Within r2SCAN+rVV10, SrZnSnSe4 [I222] is found to have a ρ_calc of 5.06 g/cm³ and a cohesive energy of the solid of 3.63 eV/atom. Experimentally, SrZnSnSe4 (orthorhombic) has a density of 5.009 g/cm³ (X-ray density).
Lu2MnSe4 [Fd-3m] was studied in r2SCAN meta-GGA, where its calculated band gap equals 1.67 eV.
Fe2Co3Al [Cmmm] was studied in r2SCAN meta-GGA, where its modulus of rigidity equals 122 GPa and its tensile modulus equals 306 GPa.
AgGa2AsSe2 [I-4m2] was studied in r2SCAN+rVV10, where its formation enthalpy equals -0.47 eV/atom.
Within r2SCAN meta-GGA, a Ca3CdO4(201) slab [Cmmm] is found to have an E_vac − E_VBM of 4.39 eV.
Lu2HgTe4 [Fd-3m] was studied in r2SCAN0, where its calculated E_g (direct) equals 0.72 eV, its ρ_calc equals 7.36 g/cm³ and its energy relative to competing phases equals 13 meV/atom.
Within HSE06 hybrid DFT, InTeS [P21/c] is found to have a calculated E_g (direct) of 1.66 eV.
Within r2SCAN meta-GGA, Sc2FeRh5B2 [P4/mbm] is found to have a formation enthalpy of -0.81 eV/atom.